Within r2SCAN meta-GGA, an electron trapped by its own lattice distortion in LiCaTmF₆ (space group P4₂nm) is found to have a trapping energy of 1.38 eV and a hopping barrier of 0.79 eV.
Within r2SCAN+rVV10, a self-trapped hole in Cu2BeSiTe4 (space group I-42m) (remark: no self-trapped carrier was found) is found to have a trapping energy of 0.00 eV.
Within r2SCAN meta-GGA, a self-trapped hole in Na3As (space group P63/mmc) (remark: no self-trapped carrier was found) is found to have a trapping energy of 0.00 eV.
An electron trapped by its own lattice distortion in TlHgGaF₆ (space group P312) was studied in r2SCAN meta-GGA, where its trapping energy equals 1.05 eV, its level below conduction band equals 2.69 eV and its distortion energy equals 1.64 eV.
Within r2SCAN meta-GGA, a self-trapped hole (STH) in Mg₄P₆N₁₂S (space group I4̄3m) is found to have a trapping energy of 0.41 eV, a level above valence band of 1.01 eV, a distortion energy of 0.60 eV and a hopping barrier of 0.15 eV.
Within r2SCAN meta-GGA, an electron trapped by its own lattice distortion in tetragonal double perovskite barium yttrium tantalate (remark: no self-trapped carrier was found) is found to have a trapping energy of 0.00 eV.
Within r2SCAN meta-GGA, a self-trapped hole (STH) in K₃Zn₂F₇ (space group I4/mmm) is found to have a trapping energy of 0.93 eV, a level above valence band of 2.55 eV, a distortion energy of 1.62 eV and a hopping barrier of 0.30 eV.
An electron trapped by its own lattice distortion in zinc gallium sulfide (space group P4̄2m) was studied in r2SCAN meta-GGA (remark: no self-trapped carrier was found), where its trapping energy equals 0.00 eV.
Within r2SCAN meta-GGA, a self-trapped hole in Li6Ho(BO3)3 (space group P21/c) is found to have a trapping energy of 0.93 eV, a level above valence band of 2.67 eV and a distortion energy of 1.74 eV.
Within r2SCAN meta-GGA, a self-trapped hole (STH) in cubic hafnium tungstate is found to have a trapping energy of 1.05 eV, a level above valence band of 2.71 eV and a distortion energy of 1.66 eV.
An electron trapped by its own lattice distortion in potassium metatitanate (space group Cmcm) was studied in r2SCAN meta-GGA, where its trapping energy equals 0.59 eV, its level below conduction band equals 1.58 eV and its distortion energy equals 0.99 eV.
An electron trapped by its own lattice distortion in Sn(PF₆)F (space group P1) was studied in r2SCAN+rVV10, where its trapping energy equals 1.26 eV, its level below conduction band equals 2.89 eV, its distortion energy equals 1.63 eV and its hopping barrier equals 0.61 eV.